First-principles data

wurtzite AlN (P63mc), Ga on Al's site next to a vacancy of N, charge +2, spin 1/2, about Cs symmetry, nucleus: Al with 4 N at 1.87 to 1.92 Å, 6.35 Å from the atom with the most spin, mean of 2 alike by HSE06 (remark: rough, as it's sensitive to the k-mesh; the isotropic part lacks core polarization) → ²⁷Al principal hyperfine constant Aii (smallest in magnitude) 8.09 MHz, aluminum-27 A-tensor principal value ranked second by magnitude 8.27 MHz, largest-magnitude principal component of A(²⁷Al) 9.55 MHz
α-aluminium oxide (R-3c), Ga substituting for Al next to a Cu interstitial, charge +3, spin 1, about C1 symmetry, nucleus: Al with 6 O at 1.80 to 1.99 Å and 1 Cu at 2.28 Å, 2.28 Å from the atom with the most spin by HSE06 (remark: the isotropic part lacks core polarization) → ²⁷Al principal hyperfine constant Aii (smallest in magnitude) -4.65 MHz, aluminum-27 A-tensor principal value ranked second by magnitude -6.52 MHz, largest-magnitude principal component of A(²⁷Al) -6.54 MHz